DFT results

| crystal | space group | system | method | result |
|---|---|---|---|---|
| BaCa₃Zn₄Ge₄ | C2/m | -2.4% strain applied along the [001] axis | r²SCAN | length of lattice vector a 18.94 Å; cell parameter along the b axis 4.322 Å; lattice constant c 7.272 Å; ρ_calc 4.893 g cm⁻³; mean nearest-neighbor separation 2.701 Å; shortest Ca–neighbor distance in the first coordination shell 3.141 Å |
| Al₆As₅Sb | P4̄m2 | at p = 3 GPa | HSE06 | calculated direct gap E_g,dir 1.660 eV |
| MgCu₂InGaS₅ | Cm | - | HSE06 | formation energy per atom -0.84 eV atom⁻¹ |
| InSb₂ | P3̄m1 | - | PBEsol+D3 | formation energy per atom -0.01 eV atom⁻¹ |
| MgZnS2 | R3m | - | PBEsol | formation energy per atom -1.10 eV atom⁻¹ |
| Ca₃HfZr₂Bi₆ | C2/m | - | PET-OMAD-S (machine-learned potential) | aggregate shear-wave velocity V_S 1.767 km/s; elastic Debye temperature θ_D 191.3 K |
| CsBeBr₃ | C2/m | - | PBEsol | electron effective mass 0.33 m₀ |
| GaAsS4 | I-4 | at 1.5 GPa | vdW-DF3-opt2 | calculated VBM–CBM gap 1.08 eV |